First-principles data

At the SOGGA level, an Ag(Pd) center in δ-Pd2Al3 (1-in-18 replacement) shows a DOS within ~0.4 eV of EF of 0.234 states/eV per atom.
At the r²SCAN+rVV10 level, orthorhombic Mn6Co2Al7Ge (Amm2) (pair in the close arrangement) (remark: doubtful: it includes the strain energy of another functional's geometry) shows an E_int of the pair (< 0 for attraction) of 0.273 eV.
According to r2SCAN, a Si(As) center (site 1 of 4) in orthorhombic ordered Ga0.875Al0.125As (Cmm2) (1-in-16 replacement) has a calculated width of the largest electronic gap close to EF of 1.149 eV and a calculated E_LUMO − E_HOMO of 0.000 eV.
At the r2SCAN level, a neutral V(Zn) center (10-fold site) in monoclinic SrAg9Zn3 (C2/m) (supercell size: 26 atoms, reference: pure elements) shows an E_form of 0.96 eV.